First-principles data

With LDA on r2SCAN+rVV10 geometries, we obtain for a freestanding (001)-oriented Hf0.5Zr0.5O2 thin film 2 cation layers thick, cut from the ferroelectric orthorhombic Pca2_1 phase (P ∥ c, alternating Hf/Zr planes, 2 H2O(ads)/26 Å² on each face) (remark: not checked against measurements) an energy of the crystal that it was cut from relative to the bulk monoclinic (P21/c) phase of 43.9 meV per cation.

Calculations on Pmn21-HfO2 (polar orthorhombic) as a freestanding (101) slab 6 cation layers thick (Miller indices based on a 3.4 × 5.1 × 3.8 Å unit cell, F⁻ adsorption on the positive face and F-for-O substitution on the negative face, 1 of each per 26 Å² surface cell) with r2SCAN on r2SCAN+rVV10 geometries (remark: not checked against measurements) yield an energy of the crystal that it was cut from relative to the bulk monoclinic (P21/c) phase of 125.0 meV per cation.

With PBEsol on r2SCAN+rVV10 geometries, we obtain for a slab model of the orthorhombic Pbcn ZrO2 (011) surface (free-standing, 12 cation layers) (bare slab, Miller indices for a 5.0 × 5.6 × 5.2 Å cell) (remark: not checked against measurements) an energy of the crystal that it was cut from relative to the bulk monoclinic (P21/c) phase of 159.5 meV per cation.